First-principles data

## LaYCo$_4$B$_4$ (P4/mmm)
r2SCAN results
remark: metallic, and in good metals electrons carry most of the heat
B/G: 1.50
longitudinal speed of sound: 6.42 km/s
transverse elastic wave velocity v$_t$: 3.82 km/s
average sound velocity: 4.22 km/s
Debye temperature T$_D$: 542 K
κ$_{min}$: 1.5 W/(m·K)

## ScIr$_7$ (Fm$\bar{3}$m)
r2SCAN results
remark: metallic, and in good metals electrons carry most of the heat
B/G: 1.61
longitudinal speed of sound: 5.45 km/s
transverse elastic wave velocity v$_t$: 3.18 km/s
average sound velocity: 3.53 km/s
Debye temperature T$_D$: 430 K
κ$_{min}$: 1.1 W/(m·K)

## C18H16CdN14O2 (P-1)
r2SCAN+rVV10 results
B/G: 3.00
longitudinal speed of sound: 4.32 km/s
transverse elastic wave velocity v$_t$: 2.07 km/s
average sound velocity: 2.33 km/s
Debye temperature T$_D$: 327 K
κ$_{min}$: 1.0 W/(m·K)

## Y$_2$Ga$_3$Sn$_3$ (Pmmm)
r2SCAN results
remark: metallic, and in good metals electrons carry most of the heat
B/G: 2.44
longitudinal speed of sound: 3.90 km/s
transverse elastic wave velocity v$_t$: 2.01 km/s
average sound velocity: 2.25 km/s
Debye temperature T$_D$: 237 K
κ$_{min}$: 0.55 W/(m·K)